Simulation summary

Formula, Symmetry, Case, Theory, Remark, Computed band gap [eV], lab value
tetragonal Mg6CdZnSe8, P4/mmm, -, DFT (PBEsol), -, 0.00, -
CdAs2, I4122, -, r2SCAN50, -, 3.19, band gap 1.0 eV (tetragonal)
tetragonal ScZrV2P2, I4mm, -, HSE12s, -, 0.00, -
Ba2Y2O5, C2/m, -1.5% uniaxial strain along [100], hybrid DFT (HSE06), -, 4.32, -
orthorhombic CaIr2B2, Fddd, using the SrIr2B2 cell parameters, HSE12s, -, 0.00, -
Ti3AlN2 MAX phase, -, using the Ti3GaN2 cell parameters, hybrid DFT (HSE06), -, 0.00, -
Pb2HfNbO6, R3m, -, hybrid DFT (HSE06), "doubtful: a missing or small moment may come from starting with too little spin, or none", 0.00, -
HfZrSi2O8, I-4, +2.4% biaxial strain in the (001) plane, DFT (r2SCAN), -, 4.63, -
trigonal Zn2SSe, P3m1, "+1% biaxial strain parallel to (0001), zero out-of-plane strain", DD-RSH-CAM, -, 3.08, -
orthorhombic K2GeAs2, Ibam, -, hybrid DFT (HSE06), -, 1.59, -
orthorhombic MnCrB2, Amm2, -, HISS, -, 0.00, -
rhombohedral Li2AgBiF6, R3, -, DD-RSH-CAM+SOC, -, 7.52, -
monoclinic CaMgRb2I6, Pm, -, hybrid DFT (HSE06), -, 3.92, -
BaTiP2S8, P-3, -, hybrid DFT (HSE06), -, 1.56, -
trigonal LuInAl2O6, P-3m1, -, HISS, -, 5.55, -
trigonal ZrHf2SSe5, P3m1, "ε_[11-20] = -1.5%, uniaxial", r2SCAN0, -, 1.76, -
tetragonal NaBa2SbO, P4/mmm, -, hybrid DFT (HSE06), -, 0.39, -
zinc(II) selenide, -, "ε_[110] = +1%, uniaxial", hybrid DFT (HSE06), -, 2.39, "unstrained ZnSe (zincblende, F-43m): band gap 2.67 eV"
monoclinic BeZnCd4S6, Cm, -, evGW@r2SCAN, -, 3.22, -
rhombohedral P2Te2S, R-3m, -, HSE06+D3(BJ), -, 0.60, -
trigonal Sc2GaN3, P-3m1, +1% (0001) biaxial strain, WC, -, 0.70, -
orthorhombic ZnCdS2, Pmc21, -, DD-RSH-CAM, -, 3.25, -
Si2S, Cmcm, at 2 GPa, r2SCAN+rVV10, doubtful: the gap is so narrow that the bands may be crossed or inverted, 0.04, -
orthorhombic IrWO5, Amm2, -, rMS-RPBEl, -, 0.00, -